Q: What does r2SCAN give for CrNiRhIr [Pmm2]?
A: The elastic stiffness constant C44 is 172 GPa, the elastic stiffness constant C55 is 97.3 GPa and the elastic stiffness constant C66 is 168 GPa.

Task: estimate the r²SCAN+rVV10 result for Sr3Al2Bi4 [C2/c].
Answer: elastic stiffness constant C44 16.9 GPa, elastic stiffness constant C55 17.3 GPa, elastic stiffness constant C66 20.5 GPa, elastic stiffness constant C15 -1.3 GPa, elastic stiffness constant C25 3.3 GPa and elastic stiffness constant C35 -6.3 GPa